First-principles data

With HISS, we obtain for an O vacancy with added F near the interface of amorphous Al2O3 on monolayer MoS2 (1.5 Å into the amorphous Al2O3 from interface 1) (remark: one site in one model; not checked against measurements) a binding energy E$_b$ referenced to an isolated F atom, positive for a bound state, with the defect charge unchanged at +1 of 7.62 eV.